orthorhombic caesium lead bromide (uniaxial [001] strain of +2%, laterally clamped) was studied in DFT-r2SCAN, where its mean nearest-neighbour distance equals 3.125 angstrom, its min. Pb–1NN distance equals 2.876 angstrom and its maximum first-shell Pb–neighbour separation r_max equals 3.253 angstrom.
Within DFT-PBEsol, SrCuCrS3 (P21/m) (spins up-down-up-down) is found to have a mean nearest-neighbour distance of 2.419 angstrom.
RhMgCa2O6 (R-3) (-3.6% (0001) biaxial strain, out-of-plane dimension fixed) was studied in DFT-r2SCAN (remark: not the ground state), where its mean nearest-neighbour distance equals 1.968 angstrom, its min. Ca–1NN distance equals 2.266 angstrom and its maximum first-shell Ca–neighbour separation r_max equals 2.266 angstrom.
NiCuAl2 (P4/mmm) (+2% biaxial strain in the (001) plane, other dimensions held) was studied in DFT-r2SCAN, where its mean nearest-neighbour distance equals 2.531 angstrom, its min. Al–1NN distance equals 2.511 angstrom and its maximum first-shell Al–neighbour separation r_max equals 3.049 angstrom.
Within DFT-r2SCAN, GaNi6Ti (P4/mmm) (constrained to the CoNi6Ga lattice) is found to have a mean nearest-neighbour distance of 2.479 angstrom and an average of the 12 shortest interatomic distances from the Ti site of 2.492 angstrom.
Within DFT-PBEsol, AlFe7N2 (P4/mmm) (constrained to the Fe7InN2 lattice) is found to have a mean nearest-neighbour distance of 2.026 angstrom and an average of the 12 shortest interatomic distances from the Al site of 2.640 angstrom.
SnClI (Pnma) (+1% uniaxial strain along [010], other dimensions held) was studied in r2SCAN+rVV10, where its mean nearest-neighbour distance equals 2.770 angstrom, its min. Sn–1NN distance equals 2.613 angstrom and its maximum first-shell Sn–neighbour separation r_max equals 3.082 angstrom.
SnGeTe3 (P-31m) (-3% biaxial strain in the (0001) plane, other dimensions held) was studied in r2SCAN+rVV10, where its mean nearest-neighbour distance equals 2.633 angstrom, its min. Sn–1NN distance equals 3.046 angstrom and its maximum first-shell Sn–neighbour separation r_max equals 3.046 angstrom.
Hf2Nb2B3 (C2/m) (+2% biaxial strain in the (001) plane, other dimensions held) was studied in DFT-r2SCAN, where its mean nearest-neighbour distance equals 2.304 angstrom, its min. B–1NN distance equals 2.263 angstrom and its maximum first-shell B–neighbour separation r_max equals 2.472 angstrom.
Within DFT-r2SCAN, KBrCl6 (C2/m) (applied [100]–[010] shear of +3%) is found to have a mean nearest-neighbour distance of 2.302 angstrom, a min. Cl–1NN distance of 2.015 angstrom and a maximum first-shell Cl–neighbour separation r_max of 2.401 angstrom.
cubic antiperovskite Ca3GeO (+3% (001) biaxial strain, out-of-plane dimension fixed) was studied in DFT-r2SCAN, where its mean nearest-neighbour distance equals 2.591 angstrom, its min. O–1NN distance equals 2.358 angstrom and its maximum first-shell O–neighbour separation r_max equals 2.428 angstrom.
Ir2Nb3 (P4/mmm) (constrained to the V3Ir2 lattice) was studied in DFT-r2SCAN, where its mean nearest-neighbour distance equals 2.614 angstrom and its first-shell ⟨d⟩ at the Nb site equals 2.699 angstrom.
wurtzite gallium monophosphide (applied [1-100]–[11-20] shear of +1.12%) was studied in DFT-HSE06, where its mean nearest-neighbour distance equals 2.357 angstrom, its min. P–1NN distance equals 2.357 angstrom and its maximum first-shell P–neighbour separation r_max equals 2.372 angstrom.
TaW5Mo4 (P4/mmm) (+3% biaxial strain in the (001) plane, other dimensions held) was studied in DFT-r2SCAN, where its mean nearest-neighbour distance equals 2.798 angstrom, its min. W–1NN distance equals 2.787 angstrom and its maximum first-shell W–neighbour separation r_max equals 2.844 angstrom.
y-YPS (applied [001]–[010] shear of +2.25%) was studied in DFT-r2SCAN, where its mean nearest-neighbour distance equals 1.726 angstrom, its min. O–1NN distance equals 1.607 angstrom and its maximum first-shell O–neighbour separation r_max equals 1.679 angstrom.
TiAu4 (I4/m) (+1.5% uniaxial strain along [100], other dimensions held) was studied in DFT-r2SCAN, where its mean nearest-neighbour distance equals 2.815 angstrom, its min. Ti–1NN distance equals 2.846 angstrom and its maximum first-shell Ti–neighbour separation r_max equals 2.946 angstrom.
Within DFT-r2SCAN, Sn2CdNa6 (C2/m) (-3% (100) biaxial strain, out-of-plane dimension fixed) is found to have a mean nearest-neighbour distance of 2.996 angstrom, a min. Na–1NN distance of 3.097 angstrom and a maximum first-shell Na–neighbour separation r_max of 3.807 angstrom.
Hg2Pb3S4Te (Imm2) (constrained to the Cd3Hg2S4Te lattice) was studied in DFT-HSE06, where its mean nearest-neighbour distance equals 2.549 angstrom and its average of the 4 shortest interatomic distances from the Pb site equals 2.706 angstrom.
Within DFT-r2SCAN, Zn2MgBa (R3m) (uniaxial [0001] strain of +2%, laterally clamped) is found to have a mean nearest-neighbour distance of 2.886 angstrom, a min. Zn–1NN distance of 2.599 angstrom and a maximum first-shell Zn–neighbour separation r_max of 2.798 angstrom.
PdIn2Br4Cl2 (I4/mmm) (-1.5% uniaxial strain along [001], other dimensions held) was studied in DFT-r2SCAN, where its mean nearest-neighbour distance equals 2.662 angstrom, its min. Cl–1NN distance equals 2.325 angstrom and its maximum first-shell Cl–neighbour separation r_max equals 2.325 angstrom.
Al2WTi2 (C2/m) (+2.4% (001) biaxial strain, out-of-plane dimension fixed) was studied in DFT-r2SCAN, where its mean nearest-neighbour distance equals 2.687 angstrom, its min. Ti–1NN distance equals 2.739 angstrom and its maximum first-shell Ti–neighbour separation r_max equals 3.367 angstrom.
Within DFT-PBEsol, Ni4Ir3Hf2 (C2/m) (constrained to the Hf2Co3Ni4 lattice) is found to have a mean nearest-neighbour distance of 2.364 angstrom and an average of the 8 shortest interatomic distances from the Ir site of 2.405 angstrom.
Within DFT-r2SCAN, La4Pb2O (I4/mmm) (-3.6% uniaxial strain along [100], other dimensions held) is found to have a mean nearest-neighbour distance of 2.865 angstrom, a min. La–1NN distance of 2.344 angstrom and a maximum first-shell La–neighbour separation r_max of 4.001 angstrom.
Within DFT-HSE06, Tl2TeCl4Br2 (I4/mmm) (constrained to the Cs2TeCl4Br2 lattice) is found to have a mean nearest-neighbour distance of 2.868 angstrom and an average of the 12 shortest interatomic distances from the Tl site of 3.857 angstrom.
CuAg7 (R-3m) (-3% (0001) biaxial strain, out-of-plane dimension fixed) was studied in DFT-r2SCAN, where its mean nearest-neighbour distance equals 2.745 angstrom, its min. Cu–1NN distance equals 2.657 angstrom and its maximum first-shell Cu–neighbour separation r_max equals 2.798 angstrom.
Within DFT-HSE06, RbBr3 (rubidium tribromide) (R-3m) (constrained to the KBr3 lattice) is found to have a mean nearest-neighbour distance of 2.733 angstrom and an average of the 6 shortest interatomic distances from the Rb site of 3.378 angstrom.
Within DFT-HSE06, LaAsO4 (I41/a) (on the lattice of LaSbO4) is found to have a mean nearest-neighbour distance of 1.854 angstrom and an average of the 4 shortest interatomic distances from the As site of 1.715 angstrom.
Al2In3PSb4 (C2) (+3% (001) biaxial strain, out-of-plane dimension fixed) was studied in DFT-HSE06, where its mean nearest-neighbour distance equals 2.640 angstrom, its min. Sb–1NN distance equals 2.719 angstrom and its maximum first-shell Sb–neighbour separation r_max equals 2.896 angstrom.
Cu7Co (P-6m2) (constrained to the AgCu7 lattice) was studied in DFT-r2SCAN, where its mean nearest-neighbour distance equals 2.403 angstrom and its average of the 11 shortest interatomic distances from the Co site equals 2.552 angstrom.
Ti2TaNbCo12 (P4/mmm) (+1.6% uniaxial strain along [100], other dimensions held) was studied in DFT-r2SCAN, where its mean nearest-neighbour distance equals 2.519 angstrom, its min. Co–1NN distance equals 2.509 angstrom and its maximum first-shell Co–neighbour separation r_max equals 2.576 angstrom.
Al2SSe2 (Cc) (constrained to the Ga2SSe2 lattice) was studied in DFT-PBEsol, where its mean nearest-neighbour distance equals 2.286 angstrom and its average of the 4 shortest interatomic distances from the Al site equals 2.375 angstrom.
MgTiO3 (magnesium titanium trioxide) (Cmcm) (constrained to the MgSiO3 lattice) was studied in DFT-r2SCAN, where its mean nearest-neighbour distance equals 1.892 angstrom and its average of the 6 shortest interatomic distances from the Ti site equals 1.885 angstrom.